Simulation summary

[PBE] GaAl4As5 in Imm2, (100) surface, 8.1 Å film: E_surf = 0.68 J m-2
[PET-OMat-S (machine-learned potential)] RhRu5(100) in C2/m, #12, d_slab = 6.5 Å: E_surf = 2.55 J m-2